DFT-r2SCAN predicts that tetragonal MgTiZr2C (magnesium titanium zirconium carbide) [P4/mmm, no. 123] (keeping the MgScZr2C lattice) has a ρab (phonon-limited, 300 K) of 41.79 uOhm cm, a phonon-limited electrical resistivity ρc at room temperature of 38.77 uOhm cm, a λe-ph of 0.340 and a conduction-electron mean free path at room temperature of 4.271 nm.